DFT results

When the (100) face of Au1 Ca1 In1 in Pnma (3.6 Å film) is calculated with DFT-PBEsol (remark: doubtful), the average DOS within approximately ±0.2 eV of the Fermi level is 0.586 states/eV per atom.
When Ca1 La4 Zn5 in P4/mmm is calculated with DFT-PBEsol, the enthalpy of formation is -0.26 eV/atom.
When Ba2 F6 Mg1 in I4/mmm is calculated with WC (remark: doubtful: it includes the strain energy of another functional's geometry), the enthalpy of formation is -3.89 eV/atom.
We ran HSE12s on the (010) surface of In3GaNAs3 in Cm (8.1 Å film) and found that its calculated smallest valence-to-conduction band gap at the same k-point is 1.369 eV.
We ran DFT-r2SCAN on Fe1 Ir1 Ta6 in Pm-3 and found that its crystal density is 16.72 g/cm3, its mean NN distance is 2.612 Å, its a-axis lattice constant is 5.097 Å and its average distance from Ta to its 14 nearest neighbors is 2.962 Å.
When Au3 Ga1 In1 Sb1 in P2_1/m is calculated with r2SCAN+D3(BJ), the average DOS within approximately ±0.4 eV of the Fermi level is 0.368 states/eV per atom.
When a sheet of MgBrAt in C2/m (2 layers) is calculated with HSEsol, the conduction band minimum below the vacuum level is 2.70 eV.
We ran DFT-PBEsol on Bi3 Ca6 N2 Sb1 Sc2 in C2 and found that its enthalpy of formation is -1.16 eV/atom.
We ran DFT-r2SCAN on the (010) face of Pb5 Se4 Te1 in Immm (9.3 Å film) and found that its specific surface energy is 0.26 J/m^2.
When Ga2 Po4 Zn1 in I-42m is calculated with SCAN0, the calculated bandgap is 0.74 eV.
We ran WC on a neutral Li interstitial in In2Ga5Sb7 in P1 (28-atom cell, from the pure elements) (remark: doubtful: it includes the strain energy of another functional's geometry) and found that its E_form is -0.28 eV.
When Ag1 In1 Se1 Te1 in P2_1 is calculated with DFT-HSE06, the calculated bandgap is 0.63 eV.
We ran MS-PBEl on Al5N3As2 in C2 and found that its V/N is 14.5 Å3/atom.
When copper substituting for tantalum (Cu_{Ta}) in gamma′-TaCo3 (1 in 8) is calculated with N12, the average DOS within approximately ±0.4 eV of the Fermi level is 1.227 states/eV per atom, the degree of spin polarisation around EF is -35.85 %, the net magnetic moment of the simulation cell (spin only) is 15.89 μB and the max. atomic spin moment ms is 0.896 μB.
When Co substituting for Fe in LaFeSn3 in I4mm (1 in 5) is calculated with DFT-r2SCAN, the ΔE_sub is -0.88 eV.
We ran DFT-r2SCAN on niobium substituting for tantalum (Nb_{Ta}) (next to 13 Ta and 1 Te) in a sheet of Ta5 Te2 (1 in 20) and found that its ΔE_sub is -0.03 eV.
When the (110) face of Bi2 F2 O1 S1 in Pmc2_1 (6.9 Å film) is calculated with HISS+SOC, the conduction band minimum below the vacuum level is 4.35 eV.
We ran DFT-PBEsol on the (100) face of As2 Ca1 Rh1 Ru1 in I-4m2 (4.1 Å film) (remark: doubtful) and found that its average DOS within approximately ±0.2 eV of the Fermi level is 0.732 states/eV per atom.
We ran r2SCAN+D3(BJ) on Pd1 S4 Se1 Ta2 Te1 in Cm and found that its average DOS within approximately ±0.4 eV of the Fermi level is 0.140 states/eV per atom and its ΔE_mix vs. C2/m PdTa2S4Se2 and C2/m PdTa2S4Te2 is -1.109 meV/atom.
We ran HISS+SOC on the (010) face of Bi1 Ga1 In2 S6 in P2_1/m (5.7 Å film) and found that its calculated smallest valence-to-conduction band gap at the same k-point is 2.336 eV.
We ran DFT-HSE06 on In substituting for B in RbBC4N4 in I41/a (1 in 4) (remark: doubtful: it includes the strain energy of another functional's geometry) and found that its ΔE_sub is 2.04 eV.
When Ni substituting for Cu in Sc4Rh2AuCu in R-3m (1 in 4) is calculated with DFT-HSE06, the ΔE_sub is -0.32 eV.
We ran PBEsol+SOC on the (11-20) face of Li2 N2 U1 in P-3m1 (5.2 Å film) (remark: doubtful) and found that its average DOS within approximately ±0.2 eV of the Fermi level is 1.110 states/eV per atom, its max. atomic spin moment ms is 0.596 μB and its maximum absolute local orbital moment is 0.663 μB.
When a slab model of the (110) surface of As2 Cs2 In2 S1 (about 12 Å thick (on the ordered crystal's own axes), with K for the outermost Cs) is calculated with DFT-HSE06, the calculated bandgap is 1.67 eV.
When a slab model of the (100) surface of Bi1 Ca1 Pd1 (about 11 Å thick (on the ordered crystal's own axes), with Sb for the outermost Bi) is calculated with DFT (LDA), the average DOS within approximately ±0.2 eV of the Fermi level is 0.403 states/eV per atom.
We ran DFT-r2SCAN on the (10-10) face of Au1 In1 Sc1 in P6_3/mmc (16.5 Å film) and found that its average DOS within approximately ±0.2 eV of the Fermi level is 0.575 states/eV per atom.
We ran DFT (LDA) on Zn substituting for Sn in Y5Sn3 in P63/mcm (1 in 12) and found that its average DOS within approximately ±0.4 eV of the Fermi level is 0.772 states/eV per atom.
When B2 USb is calculated with DFT-r2SCAN, the magnetic moment per atom is 1.51 μ_B/atom.
We ran DFT-r2SCAN on Br3 Pt1 in C2/c and found that its average distance from Br to its 2 nearest neighbors is 2.569 Å.
When the (010) face of Br5 Sb1 Sr4 in C2/m (9.2 Å film) is calculated with DFT-HSE06, the calculated bandgap is 1.69 eV.
We ran DFT-HSE06 on the (100) face of Cu1 Fr1 O2 in Cmcm (5.5 Å film) and found that its mean NN distance is 2.084 Å, its separation of the film's two opposite outermost atomic planes is 3.588 Å and its closest atom–atom distance is 1.810 Å.
We ran DFT (LDA) on the (100) face of B2 Ca1 Co2 N1 in I4/mmm (3.4 Å film) (remark: doubtful: it includes the strain energy of another functional's geometry) and found that its specific surface energy is 2.45 J/m^2.